Calculated properties

Crystal, Space group, Case, Theory, Remark, Result
corundum Al2O3, -, "migration of the F_O–V_O pair, triply positive", RPA+ on HSE06's orbitals, "The guest and the vacancy have formal charges of one sign, so they may repel, and be kept together only by the definition; this method missed its lab check", ΔEm for three-dimensional migration 1.58 eV
bixbyite O3Sc2, "Ia-3, cubic", "Pt_i diffusion, net charge 0", DFT (r2SCAN), -, ΔEm for 3D migration 1.18 eV
4H-CSi, -, "migration of the Te_Si–V_Si pair, singly positive, unpaired electrons: 1", RPA+ on HSE06's orbitals, The program warned of lost_moment; this method missed its lab check, diffusion barrier in the (0 0 1) plane 6.25 eV
spinel Ga2O4Zn, -, "Zn_i diffusion, ion charge: 2, path: the easiest", HSE06 on a learned potential's paths, -, migration energy barrier 0.30 eV
LaAlO3, -, "Cu migration by the interstitial mechanism, rhombohedral, charge +1", RPA+ on HSE06's orbitals, this method missed its lab check, ΔEm for three-dimensional migration 1.21 eV
β-N4Si3, -, "Al_i diffusion, singly positive", CCSD(T) embedded in RPA+, this method missed its lab check, migration barrier along [0 0 1] 0.45 eV
LiTaO3, -, "Cu migration by the interstitial mechanism, rhombohedral, charge +2, unpaired electrons: 1", hybrid DFT (HSE06), this method missed its lab check, diffusion barrier in the (0 0 1) plane 1.10 eV
InGaZnO4, P2/m, "Mg migration by the interstitial mechanism, ordered crystalline, charge +2", DFT (r2SCAN), -, migration barrier along [0 1 0] 1.02 eV; Em in the (0 0 1) plane (upper bound) 1.56 eV
GaAs, F-43m, "Na migration by the interstitial mechanism, zinc-blende, charge +1", hybrid DFT (HSE06), -, ΔEm for 3D migration 1.01 eV
zinc-blende SZn, -, "As_i diffusion, singly negative", RPA+ on r2SCAN's orbitals, this method missed its lab check, ΔEm for three-dimensional migration 0.48 eV
BN, P63/mmc, "Mo migration by the interstitial mechanism, hexagonal, charge +2, unpaired electrons: 2", hybrid DFT (HSE06), -, migration energy in the (0 0 1) plane 1.81 eV
zinc-blende SeZn, -, "As_i diffusion, singly negative", RPA+ on HSE06's orbitals, "In r2SCAN, at the highest saddle, a mostly filled level lies 0.18 eV above the host's conduction edge, so with that method's gap the defect may not hold this charge there; this method missed its lab check", ΔEm for three-dimensional migration 0.78 eV
diamond-cubic Ge, -, "Sn_i diffusion, doubly positive", RPA+ on r2SCAN's orbitals, -, ΔEm for three-dimensional migration 1.19 eV
zircon-type HfO4Si, "I41/amd, tetragonal", "Ag_i diffusion, singly positive", hybrid DFT (HSE06), -, migration barrier along [0 0 1] 0.03 eV
GaP, F-43m, "Au migration by the interstitial mechanism, zinc-blende, charge -1", hybrid DFT (HSE06), -, ΔEm for 3D migration 1.19 eV
fcc Ag, "Fm-3m, cubic", migration of the Mo_Ag–V_Ag pair, DFT (r2SCAN), -, ΔEm for 3D migration 0.81 eV; energy at the top of the highest solute-atom jump 0.81 eV; activation energy of the diffusion coefficient 1.66 eV; E_form(vacancy) 0.86 eV; solute-vacancy binding energy (positive when binding is favorable) 0.01 eV
bulk 2H-S2W, "P63/mmc, hexagonal", "Li_i diffusion, singly positive", DFT (r2SCAN), -, migration energy in the (0 0 1) plane 0.54 eV
ordered ferroelectric HfO4Zr, -, "Zn_i diffusion, net charge 0", hybrid DFT (HSE06), this method missed its lab check, migration barrier along [1 0 0] 1.65 eV
bulk 2H-MoS2, "P63/mmc, hexagonal", "Br_i diffusion, singly negative", DFT (r2SCAN), "r2SCAN's barrier changed by -0.31 eV from the smaller supercell to the larger, so it may not be converged in the cell's size", migration energy in the (0 0 1) plane 1.01 eV
orthorhombic F3Y, -, "fluorine vacancy migration, singly positive", DFT (r2SCAN), not checked against measurements, migration barrier for the shortest hop (2.51 Å) 0.14 eV
bixbyite O3Y2, "Ia-3, cubic", "Zr_i diffusion, doubly positive", hybrid DFT (HSE06), "If the spin changes on the way, to 2 unpaired electrons, the barrier in r2SCAN could be as low as 2.01 eV; If the spin changes on the way, to 2 unpaired electrons, the barrier in HSE06 could be as low as 1.94 eV", ΔEm for 3D migration 2.05 eV
α-quartz O2Si, -, "Li_i diffusion, singly positive", CCSD(T) embedded in RPA+, this method missed its lab check, migration barrier along [0 0 1] 0.15 eV
polar orthorhombic HfO2, "Pca21, orthorhombic", "migration of the Ti_Hf–V_Hf pair, net charge -4", DFT (r2SCAN), -, migration barrier along [0 0 1] 2.38 eV; energy at the top of the highest solute-atom jump 2.33 eV; Em in the (0 1 0) plane (upper bound) 2.80 eV; upper bound on the 3D migration barrier 4.36 eV
wurtzite AlN, -, "migration of the Si_Al–V_Al pair, doubly negative", RPA+ on HSE06's orbitals, this method missed its lab check, diffusion barrier in the (0 0 1) plane 3.29 eV
hexagonal CsErS2, "P63/mmc, hexagonal", "Cs_i diffusion, ion charge: 1, path: the easiest", r2SCAN+rVV10 on a learned potential's paths, -, migration energy barrier 0.17 eV
ilmenite-type MgGeO3, R-3, "Mg migration by the vacancy mechanism, charge: 2, path: the easiest", r2SCAN on a learned potential's paths, -, migration energy barrier 1.24 eV
fcc Au, "Fm-3m, cubic", O_i diffusion, DFT (r2SCAN), -, ΔEm for 3D migration 0.55 eV
TiO2, -, "Cu migration by the interstitial mechanism, anatase, charge +2, unpaired electrons: 1", RPA+ on HSE06's orbitals, this method missed its lab check, ΔEm for three-dimensional migration 1.00 eV
Ga2O3, -, "Cl migration by the interstitial mechanism, β-phase, charge +1", RPA+ on r2SCAN's orbitals, this method missed its lab check, migration barrier along [0 1 0] 0.37 eV
monoclinic P5Y, "P21/m, monoclinic", "yttrium vacancy migration, ion charge: 3, path: the easiest", HSE06 on a learned potential's paths, -, migration energy barrier 1.74 eV
ordered zinc-blende As2GaIn, -, "Cl_i diffusion, singly negative", RPA+ on HSE06's orbitals, "The lowest form's or the saddle's largest moves, in the smaller cell and then in HSE06, add up to over 0.8 Å, so HSE06's value is less sure; The program warned of gap_may_close; not checked against measurements", diffusion barrier in the (0 0 1) plane 0.52 eV
zinc-blende CdTe, -, "Hf_i diffusion, net charge +4", hybrid DFT (HSE06), this method missed its lab check, ΔEm for three-dimensional migration 1.87 eV